When orthorhombic Ba₃InAlSn₂ [Imm2, No. 44] is calculated with DFT-r2SCAN, the ωp is 1.98 eV, the vF,rms is 3.87 ×10⁵ m/s, the interconnect figure of merit ρλ is 51.0 ×10⁻¹⁶ Ω m², the min. plasma freq. is 0.66 eV, the maximum plasma frequency is 2.63 eV and the best-axis ρλ is 29.5 ×10⁻¹⁶ Ω m². We ran DFT-r2SCAN on cubic Laves phase TaBe₂ and found that its ωp is 3.50 eV, its vF,rms is 3.77 ×10⁵ m/s and its interconnect figure of merit ρλ is 16.0 ×10⁻¹⁶ Ω m². We ran DFT-r2SCAN on orthorhombic Sc₃Pt₄Ga₄ [Immm, No. 71] and found that its ωp is 3.89 eV, its vF,rms is 4.02 ×10⁵ m/s, its interconnect figure of merit ρλ is 15.1 ×10⁻¹⁶ Ω m², its min. plasma freq. is 3.02 eV, its maximum plasma frequency is 5.01 eV and its best-axis ρλ is 8.73 ×10⁻¹⁶ Ω m². We ran DFT-r2SCAN on hexagonal Hf₃CoGa₃Ge₂ [P6̄2m, No. 189] and found that its ωp is 3.14 eV, its vF,rms is 4.01 ×10⁵ m/s, its interconnect figure of merit ρλ is 21.6 ×10⁻¹⁶ Ω m², its min. plasma freq. is 2.97 eV, its maximum plasma frequency is 3.22 eV and its best-axis ρλ is 21.1 ×10⁻¹⁶ Ω m². We ran DFT-r2SCAN on cubic Sr₂AgGe [Fm3̄m, No. 225] and found that its ωp is 3.76 eV, its vF,rms is 4.60 ×10⁵ m/s and its interconnect figure of merit ρλ is 20.5 ×10⁻¹⁶ Ω m². We ran DFT-r2SCAN on trigonal Sr₃Mg₂Au₄Ga₂ [P3̄m1, No. 164] and found that its ωp is 4.37 eV, its vF,rms is 5.77 ×10⁵ m/s, its interconnect figure of merit ρλ is 16.9 ×10⁻¹⁶ Ω m², its min. plasma freq. is 3.54 eV, its maximum plasma frequency is 4.73 eV and its best-axis ρλ is 15.0 ×10⁻¹⁶ Ω m². When BaCaMgSn2 [I-4m2] is calculated with DFT-r2SCAN, the ωp is 1.36 eV, the vF,rms is 3.37 ×10⁵ m/s, the interconnect figure of merit ρλ is 93.2 ×10⁻¹⁶ Ω m², the min. plasma freq. is 1.19 eV, the maximum plasma frequency is 1.44 eV and the best-axis ρλ is 83.3 ×10⁻¹⁶ Ω m². We ran DFT-r2SCAN on tetragonal MgPd₁₂Bi₃ [P4/mmm, No. 123] and found that its ωp is 2.35 eV, its vF,rms is 3.84 ×10⁵ m/s, its interconnect figure of merit ρλ is 37.0 ×10⁻¹⁶ Ω m², its min. plasma freq. is 1.71 eV, its maximum plasma frequency is 2.61 eV and its best-axis ρλ is 30.7 ×10⁻¹⁶ Ω m². When orthorhombic Co₃Ga₂Ge₂ [Immm, No. 71] is calculated with DFT-r2SCAN, the ωp is 4.81 eV, the vF,rms is 5.48 ×10⁵ m/s, the interconnect figure of merit ρλ is 12.3 ×10⁻¹⁶ Ω m², the min. plasma freq. is 3.20 eV, the maximum plasma frequency is 5.55 eV and the best-axis ρλ is 9.54 ×10⁻¹⁶ Ω m². When tetragonal Ba₂Pd₅P [I4mm, No. 107] is calculated with DFT-r2SCAN, the ωp is 2.93 eV, the vF,rms is 5.68 ×10⁵ m/s, the interconnect figure of merit ρλ is 33.9 ×10⁻¹⁶ Ω m², the min. plasma freq. is 1.01 eV, the maximum plasma frequency is 3.51 eV and the best-axis ρλ is 23.9 ×10⁻¹⁶ Ω m². When monoclinic La₂AuGe [P2₁/m, No. 11] is calculated with DFT-r2SCAN, the ωp is 2.15 eV, the vF,rms is 2.72 ×10⁵ m/s, the interconnect figure of merit ρλ is 30.9 ×10⁻¹⁶ Ω m², the min. plasma freq. is 1.72 eV, the maximum plasma frequency is 2.56 eV and the best-axis ρλ is 23.2 ×10⁻¹⁶ Ω m². When tetragonal YScAs [I4/mmm, No. 139] is calculated with DFT-r2SCAN, the ωp is 2.88 eV, the vF,rms is 2.87 ×10⁵ m/s, the interconnect figure of merit ρλ is 18.8 ×10⁻¹⁶ Ω m², the min. plasma freq. is 2.15 eV, the maximum plasma frequency is 3.18 eV and the best-axis ρλ is 15.6 ×10⁻¹⁶ Ω m².